Computed values

With DFT-r2SCAN, we obtain for Ba3Si4Se (R3c) a volume of 32.0 Å³ per atom.
With DFT-r2SCAN, we obtain for TlSc8Se3S9 (No. 164) a volume of 24.8 Å³ per atom.